With PBEsol on HSE06 geometries, we obtain for the C–Hf complex (C(Si)–Hf(Si)) in low quartz (SiO2) (charge +1, spin 1/2, about C1 symmetry, nucleus: O with 1 C at 1.30 Å and 1 Si at 1.69 Å, 2.74 Å from the atom with the most spin) an isotropic ¹⁷O hyperfine constant A_iso of -9.11 MHz, a ¹⁷O dipolar hyperfine coupling T (A∥ = a_iso + 2T) of -2.69 MHz, an electric quadrupole interaction constant eQV_zz/h of O-17 of -8.39 MHz and an integrated spin magnetization in the atom's Voronoi volume of 0.016 electrons. With HSE06-D3(BJ)//r2SCAN+rVV10, we obtain for the etch step (*Si)(*SiH)2Si(NH2) + HCl(g) → (*Si)(*SiH)SiCl(NH2) + *SiH2 (HCl breaking the Si-Si chain bond) on Si(110) with a monolayer of H (one on each outermost Si atom) (1.25 nm² supercell) (remark: r2SCAN+rVV10 missed its lab check on barriers) an energy barrier from the adsorbed reactants to the transition state of 1.78 eV, a relative TS energy (separated reactants = 0) of 1.34 eV and a back-reaction barrier of 0.49 eV. With r²SCAN, we obtain for the Ga–Ge complex (Ga(Zr)–Ge(Zr)) in monoclinic ZrO2 (charge -1, atom: O with 1 Ge at 1.88 Å and 2 Zr at 2.20 to 2.22 Å, 1.9 Å from the defect) a QTAIM atomic charge of O in the ground state of -1.30 e and a change in O Bader charge relative to the perfect crystal of 0.06 e. Calculations on the aqueous cleavage of the Si-O bond of Si(OH)3-OGe(OH)3 (a cluster model of SiGe's oxide) by F⁻ with NH4⁺ (3 additional explicit water molecules, 1 M preassociated etchant, associative pathway) with r2SCAN-D4/SMD//B3LYP-D4 (remark: this method missed its lab check) yield a Gibbs free energy barrier at 25 °C (largest rise from the reactants or any preceding minimum) of 40.3 kJ/mol and a log10 of the reaction rate per bond in 1/s from the Eyring equation at 25 °C with the preassociated etchant complex at 1 M of 5.7. Calculations on interstitial H near the interface of Al2O3 on In-terminated InP(001) (0.3 Å into the InP from interface 2, the lower cation-terminated (001) face of InP against Al2O3, bonded to 1 O at charge +1, bonded to 1 O at charge -1) with HSE (remark: one site in one model; the H stays a proton, with its electrons on the stack's own atoms) yield a spin-only total magnetic moment of the supercell, charge state -1 of 0.00 μ_B, a shortest bond distance from the H atom, to a neighbouring O, charge state -1 of 0.967 Å and an intrinsic atomic orbital charge, H atom, q = -1 of 0.38 e. With PBEsol ΔSCF on r2SCAN+rVV10 geometries, we obtain for an N atom (bonded to 2 C and W, and to Hf of the surface; one of 2 alike) of intact adsorbed W(NtBu)2(NMe2)2 on hydroxylated monoclinic HfO2(-111), with 2.3 terminal OH and 2.3 bridging OH per nm² (coverage 0.57 per nm²) (remark: not checked against measurements; at best metastable, as a reacted form is lower) a N 1s core-level shift relative to N bonded to 2 C and W in gas-phase W(NtBu)2(NMe2)2 of -0.31 eV. Calculations on a free-standing 1.13 nm thick (11-20) film of Mo1 P1 (No. 187) (slab of 7 atomic layers, ordered N adlayer (5.6 atoms/nm²) on the top surface, 300 K, transport along [1-100]) with r²SCAN (remark: not checked against measurements; magnetic here, unlike the bulk, perhaps spuriously; functionals differ widely on its moments) yield a ballistic conductance per unit width at E − E_F = -0.2 eV of 4.44 G₀/nm, a ballistic conductance per unit width at E − E_F = -0.1 eV of 3.85 G₀/nm, a ballistic conductance per unit width at E − E_F = +0.1 eV of 3.71 G₀/nm and a ballistic conductance per unit width at E − E_F = +0.2 eV of 3.94 G₀/nm. With LAK on r2SCAN geometries, we obtain for an O atom (bonded to 2 Ga and 2 Zn; to 1 Ga and 3 Zn without the defect; 3.92 Å from the defect) at an O vacancy (charge +2; the missing O was bonded to 1 Ga and 3 Zn; nearest metals Zn at 2.0 Å, Zn at 2.0 Å, Ga at 2.2 Å, Zn at 2.8 Å and Ga at 3.0 Å) in a-In–Ga–Zn–O with cation ratio In:Ga:Zn = 1:3:6 (remark: such values missed their lab check; a learned potential made the glass; includes a lasting rearrangement of the glass) a ¹⁷O quadrupole coupling constant (C_Q) of 1.87 MHz. With r2SCAN-D4//ωB97X-D3(BJ), we obtain for the gas-phase proton-transfer reaction B(CH3)2(NH2) + NH3 → B(CH3)(NH2)2 + CH4 an enthalpy change from reactants to products at 298 K of -91.1 kJ/mol. Calculations on the aqueous half-reaction [WOF2(OH)2]⁻ + H2O + H⁺ + e⁻ ⇌ [WF2(OH)3(H2O)]⁻ with r2SCAN-D4/SMD//B3LYP-D4 with 12 explicit outer waters (remark: the method's mean absolute error on like measurements is 0.30 V) yield a standard reduction potential E° versus the standard hydrogen electrode of -1.14 V. Calculations on the reaction Si-O + NH3 → Si-NH2 + H-O of one molecule with one Si-O bond in ZrSiO4 in the amorphous state (scission of a representative 1.64 Å bond, with 4 O around the attacked silicon and 2 Si subtending 120° at the leaving oxygen) with r2SCAN+rVV10 (remark: this method missed its lab check on reaction energies; a learned potential made the glass; other bonds change too; the search is unsure in glasses with a metal) yield a Δ_rG at 25 °C and gas partial pressures of 1 bar each of 1.56 eV, a Δ_rG at 400 °C and gas partial pressures of 1 bar each of 2.23 eV and a Δ_rG at 900 °C and gas partial pressures of 1 bar each of 3.08 eV. With GGA-PBEsol, we obtain for polar orthorhombic (Pca21) ZrO2 with Ho on 12.5% of the cation sites and compensating vacancies on 3.12% of the O sites (stress-free, one quasi-random Zr28Ho4O62 cell) (remark: not checked against measurements; a more distorted form of the stress-free polar phase is lower) a direction-averaged optical permittivity of 5.30. With r2SCAN+rVV10 on rescaled rev-vdW-DF2 geometries, we obtain for the Mg_Ni defect 4.3 Å beneath the Al-terminated (100) surface of NiAl (remark: the same calculation in rev-vdW-DF2 missed its lab check on pure metals; the clean slab may be magnetic) an E_f(Mg_Ni) vs. solid Mg and FM bulk Ni of 2.27 eV. Calculations on the reaction SiH3CH3* → SiH2CH3* + H* on Ni-terminated δ-Ni2Si(100) (axes b < a < c) precovered with 13.4 Si per nm² (1.05 nm² surface supercell) with RPBE//rev-vdW-DF2 (remark: not checked against measurements; the surface itself rearranges) yield a ΔE_r (each adsorbed species calculated separately) of -1.33 eV. Calculations on the electrode reaction [SbOF3(OH)2]²⁻ + 2H⁺ + 2e⁻ ⇄ [SbF3(OH)2]²⁻ + H2O (aqueous) with ωB97M-V/C-PCM//B3LYP-D4 with no outer waters (remark: the same calculation in ωB97M-V/SMD missed its lab check) yield a standard reduction potential E° versus the standard hydrogen electrode of 0.57 V. Calculations on Hf on Ga's site in zinc-blende GaAs (F-43m) (charge 0, spin 1/2, about D2 symmetry, nucleus: Ga with 4 As at 2.44 to 2.45 Å, 8.04 Å from the atom with the most spin, mean of 4 alike) with DD-PBE0 on HSE06 geometries yield an integrated spin magnetization in the atom's Voronoi volume of 0.003 electrons. Calculations on the H-decorated V_O near the interface between the (100) face of orthorhombic Hf0.5Zr0.5O2 and amorphous SiO2 (orthorhombic Hf0.5Zr0.5O2 side, distance to interface 1 = 3.0 Å) with r²SCAN (remark: one site in one model; the passivant doesn't stay bonded at the defect; its depth differs with its charge; this method missed its lab check) yield an O-H bond distance, charge state +3 of 0.973 Å, an O-H stretch harmonic vibrational frequency in the +3 charge state of 3613 cm⁻¹, a fundamental O-H stretch frequency (anharmonic), charge state +3 of 3410 cm⁻¹, a harmonic O–D stretching frequency, charge state +3 of 2631 cm⁻¹ and an anharmonically corrected O-D stretch wavenumber for charge state +3 of 2522 cm⁻¹. With r²SCAN, we obtain for the N–Si complex (N(O)–Si(La)) in hexagonal La2O3 (No. 164) (charge -2, at a 6-fold site of O, C1 but nearly Cs symmetry, local vibrational mode: the highest of 3, mainly a stretch of Si-N) a fraction of the mode's kinetic energy localized on the defect's N atom of 0.72, a fraction of the mode's kinetic energy localized on the defect's Si atom of 0.15, a fractional contribution to the mode's kinetic energy from the larger contributor of 2 oxygen atoms 1.76 Å from the defect's silicon of 0.04, a proportion of the vibrational mode's kinetic energy carried by an O neighbour 1.76 Å away from the Si of the defect (lesser share of 2 such neighbours) of 0.03 and a tilt of the defect N atom's oscillation direction away from the c-axis of 58 °. Calculations on the Zn–H complex (Zn(Al)–H(i)) in alpha-Al2O3 (charge +1, spin 1/2, about C1 symmetry, nucleus: Al with 6 O at 1.84 to 1.95 Å, 1.93 Å from the atom with the most spin) with r2SCAN on HSE06 geometries (remark: the sign means little, as η is near 1) yield an aluminum-27 nuclear quadrupole coupling eQV_zz/h of 2.95 MHz. Calculations on interstitial hydrogen close to the interface between pseudomorphic In0.5Ga0.5As and InP(001) (d = 8.9 Å from interface 1 into In0.5Ga0.5As, 1 As bond(s) for q = +1, 1 Ga bond(s) for q = -1) with HSE (remark: one site in one model; one charge is only metastable; this method missed its lab check) yield an ε(+1/-1) − E_VBM, InP of 1.22 eV and a (+1/-1) charge transition level below the CBM of InP of 0.10 eV. With RPBE//rev-vdW-DF2, we obtain for the surface reaction of adsorbed Si3H8 with adsorbed F, giving adsorbed SiH3SiH2SiH2 and HF, on Si-terminated C54-TiSi2(111) carrying 13.2 pre-adsorbed F per nm² (1.36 nm² surface supercell) (remark: the surface itself rearranges; the layer rearranges into a lower form than its reference; it may split as it lands; the layer has a lower arrangement that the search missed; the barrier may be too high, as the path starts above the reactants' lowest state; the search may have missed a lower arrangement of the layer; may include a further rebuilding of the surface; the layer is metastable) an activation barrier from reactants adsorbed at infinite separation of 2.76 eV. Calculations on Bi on Ga's site in Ga7AlAs8 (F-43m) (an ordered alloy, on the 4a site with 4 As neighbours at a mean 2.46 Å, with the pure elements as reservoirs) with rev-vdW-DF2 with HSE06 band edges (remark: not checked against measurements) yield an energy of defect formation with the Fermi level at the gap centre of 2.41 eV and an energetically most favorable charge state, Fermi level halfway between VBM and CBM of 1 e. Calculations on the reaction SiI3OC(CH3)(CHC(CH3)(O))* → acac* + SiI3* on Co/Si-terminated CoSi2(110) (acac: acetylacetonate) with harmonic transition-state theory on RPBE//rev-vdW-DF2 (remark: a lower, chelated state may have been missed; a lower path, on which other bonds change too, may exist; the reactant is unbound in this method, so this means little) yield a log10 of the rate constant of the forward reaction in s⁻¹ at 200 °C of 6.8, a log10 of the rate constant of the forward reaction in s⁻¹ at 300 °C of 8.0 and a log10 of the rate constant of the forward reaction in s⁻¹ at 400 °C of 8.7. Calculations on an In atom (bonded to 6 O; 3.14 Å from the defect) at an O vacancy (charge +2; the missing O was bonded to 2 In and 1 Zn; nearest metals In at 2.3 Å, Zn at 2.4 Å, In at 2.6 Å, Zn at 2.9 Å and In at 3.1 Å) in a-In–Ga–Zn–O with cation ratio In:Ga:Zn = 4:1:1 with r²SCAN (remark: such values missed their lab check, which had only other elements; a learned potential made the glass) yield a ¹¹⁵In quadrupole coupling C_Q (eQV_zz/h) of 132 MHz and an EFG asymmetry parameter η of 0.47. Calculations on a Ti atom (in C4H12N2Ti; bonded to 2 N, and to 2 Mo of the surface) of the adsorbed product of the step Ti(NMe2)3* → Ti(NMe2)2* + NMe2* (earlier: Ti(NMe2)4 dissociates at its bond to NMe2) on bare Mo(110) (coverage 0.89 per nm²) with RPBE ΔSCF on r2SCAN+rVV10 geometries (remark: not checked against measurements; the product may have lower forms; less sure for a transition metal in a compound) yield a core-level Ti 2p3/2 binding-energy shift (relative to Ti bonded to 4 N in gaseous Ti(NMe2)4, after adding the adsorbate-free surface's work function) of -1.98 eV. Calculations on a surface N atom (bonded to 3 Ti, and to Ti of the adsorbate; level with the adsorbate-free surface's top heavy atom) beside the adsorbed product of the step N-H* + TiI4 → N-TiI3* + HI on (111) surface of TiN with a full NH overlayer where the next nitrogen layer would lie (surface concentration Γ = 1.08 nm⁻²) with r2SCAN+rVV10 (remark: an idealized termination; the product may have lower forms) yield a shortest N–Ti bond length of 2.02 Å, a max. N-Ti bond distance of 2.05 Å and a N–Ti bond length to the adsorbate of 1.91 Å. Calculations on the gas-phase dissociation AsMe2(SiMe3) → AsMe(SiMe3) + CH3 with CCSD(T)//ωB97X-D3(BJ) (remark: not checked against measurements) yield a bond cleavage energy at 0 K of 2.67 eV. With HISS, we obtain for the Ga–vacancy complex (Ga(In)–V(In)) in bixbyite In2O3 (No. 206) (6-fold O-coordinated In site (mean distance 2.19 Å) and 6-fold O-coordinated In site (mean distance 2.19 Å), total magnetic moment 2 μB for q = +1 and 1 μB for q = 0) (remark: the same atoms are lower as another defect; such values missed their lab check) a reorganisation energy λ for q = +1, starting at the q = 0 equilibrium geometry of 1.20 eV, a Huang–Rhys factor S for relaxation in charge state +1 from the geometry of charge state 0 of 38, an effective phonon energy at charge +1, +1/0 configuration coordinate of 28 meV, a reorganisation energy λ for q = 0, starting at the q = +1 equilibrium geometry of 1.27 eV, a Huang–Rhys factor S for relaxation in charge state 0 from the geometry of charge state +1 of 36 and an effective phonon energy at charge 0, +1/0 configuration coordinate of 32 meV. Calculations on an N atom (in a molecule with no bond to the surface; bonded to N and C) of intact adsorbed benzotriazole on Ru(0001), with a full layer of H in fcc hollows (coverage 0.99 per nm²) with PBEsol ΔSCF on r2SCAN+rVV10 geometries (remark: not checked against measurements; a charge-transfer final state, so the main line may lie higher) yield a core-level N 1s binding-energy shift (relative to N bonded to N and C in gaseous benzotriazole, after adding the adsorbate-free surface's work function) of -1.43 eV. Calculations on Fe_1 on Ti(0001) with transition-state theory on RPBE with PBEsol's prefactor (remark: the same calculation in r2SCAN+rVV10 missed its lab check on barriers; functionals disagree on its spin) yield a single-path hopping rate in the most favorable direction at 25 °C of 2e+09 s⁻¹, a single-path hopping rate in the most favorable direction at 100 °C of 8.3e+09 s⁻¹, a single-path hopping rate in the most favorable direction at 250 °C of 4.3e+10 s⁻¹ and a single-path hopping rate in the most favorable direction at 400 °C of 1.1e+11 s⁻¹. Calculations on a 4-atom Mn cluster on Ir(111) (lowest form found, unreacted with the surface) with GGA-PBEsol (remark: the same calculation in r2SCAN+rVV10 missed its lab check) yield an island binding energy per atom with respect to well-separated adatoms (> 0 if bound) of 0.10 eV, an energy cost of splitting off one atom as an isolated adatom of 0.12 eV, an average binding energy per atom of the supported cluster, free-atom reference (positive = bound) of 4.29 eV and a fragmentation energy, N → 2 + 2 atoms, both fragments adsorbed of 0.36 eV. With RPBE//rev-vdW-DF2, we obtain for the surface reaction NH3* + O* → NH2* + OH* on the Al-terminated Ni2Al3(10-11) surface an activation barrier from reactants adsorbed at infinite separation of 0.37 eV.